Calculated properties

r2SCAN meta-GGA run on V6Ir3Rh in Amm2 finished: volume per atom = 13.6 Å3/atom
MACE-MPA-0 (machine-learned potential) run on arsenopyrite-type FeAsSe finished: volume per atom = 15.8 Å3/atom